DFT-r2SCAN predicts that Gd3Au2In (P-3m1) has a mass density of 10.98 g cm⁻³, an energy above the convex hull of competing phases of 50 meV per atom, an energy of cohesion of 4.29 eV atom⁻¹ and a DOS at E_F of 0.58 per eV per atom.